Calculated properties

crystal & symmetry & functional & remark & result \\
\hline
RaCrF4 & I4/mcm & r2SCAN+U & the magnetic order is undecided & net moment 0.0 μB/atom \\
ZnPt$_{2}$Zr & Fm-3m & DFT-PBE & - & energy of formation -0.8 eV/atom \\